Computed values

We ran r2SCAN+rVV10 on the (001) surface of Se2I2 (Aea2) and found that its surface energy per unit area is 0.20 J m⁻².